formula & symmetry & case & functional & remark & result \\
\hline
monoclinic ZrO2 & P21/c & Cl on O's site next to Sc on Zr's site, charge +1, spin 1/2, on the O site with 3 Zr at a mean 2.09 Å, about C1 symmetry, nucleus: Cl with 3 O at 2.40 to 2.73 Å, 1 Sc at 2.41 Å and 3 Zr at 2.54 to 3.09 Å, part of the defect, 2.4 Å from the atom with the most spin & DD-PBE0 on HSE06 geometries & this charge is never the stable one; the sign means little, as η is near 1 & C$_Q$(³⁵Cl) -16.2 MHz \\
sapphire (Al$_2$O$_3$) & - & complex of a chlorine-for-oxygen substitution and a chlorine-for-oxygen substitution, charge +1, spin 1/2, about C1 symmetry, nucleus: Cl with 3 Al at 2.13 to 2.28 Å, part of the defect, 2.86 Å from the atom with the most spin & r2SCAN on HSE06 geometries & this charge is never the stable one & C$_Q$(³⁵Cl) -17.2 MHz; net unpaired spin inside the atomic Voronoi polyhedron 0.000 electrons \\